First-principles data

Within DFT-PBEsol, the neutral lithium vacancy in high-pressure Ama2 LiBH₄ (48-atom cell) (remark: doubtful) is found to have a total magnetic moment per cell of 0.333 μ_B and a largest on-site spin moment of 0.022 μ_B.

Within DFT-PBEsol, a ruthenium-for-tantalum substitution in trirutile ZnTa₂O₆ (1 in 8) is found to have a total magnetic moment per cell of 3 μ_B and a largest on-site spin moment of 1.580 μ_B.

Within DFT-HSE06, a slab model of the (11-20) surface of Sr₂AsI (about 9 Å thick (on the ordered crystal's own axes), with Sb for the outermost As) is found to have a calculated minimum direct band gap of 1.627 eV.

Within DFT-r2SCAN, an arsenic-for-silicon substitution in Ti₃SiO (Cmcm, no. 63) (1 in 6) is found to have a substitutional energy of -0.3 eV.

An aluminum-for-nickel substitution in NiTeO (P4/nmm, no. 129) (1 in 8) was studied in HISS (remark: doubtful), where its total magnetic moment per cell equals 11.83 μ_B.

Within MGGAC, the (10-10) surface of LiSbF₆ (R-3, no. 148) (4.5 Å film) is found to have an electron affinity χ of 6.6 eV.

CuPd5Au6In4 (Fmmm) was studied in PET-OMAD-S (machine-learned potential), where its mean atomic volume equals 16 Å³/atom.

The (100) surface of Mg₂CdZn₂S₅ (I-4m2, no. 119) (3.9 Å film) was studied in HSEsol, where its calculated minimum direct band gap equals 3.648 eV.

The neutral platinum vacancy (next to 6 Al, 2 Mo, 2 Nb and 2 Pt) in NbMoPt₂Al₄ (Pmm2, no. 25) (32-atom cell, from the pure elements) was studied in DFT-PBEsol, where its defect formation enthalpy ΔHf equals 1.7 eV.

WTiO₄ (P2₁, no. 4) was studied in DFT-HSE06 (remark: doubtful: it includes the strain energy of another functional's geometry), where its E_form equals -2.4 eV atom⁻¹.

Within DFT-HSE06, the (100) surface of CoPSe (Pca2₁, no. 29) (11.0 Å film) is found to have a surface energy per unit area of 1.2 J/m2.

Within r2SCAN+SOC, a copper-for-zinc substitution in Rh₂ZnSn₄ (R-3m, no. 166) (1 in 4) is found to have a near-Fermi-level density of states (DOS, window half-width ≈ 0.4 eV) of 0.400 states/eV per atom.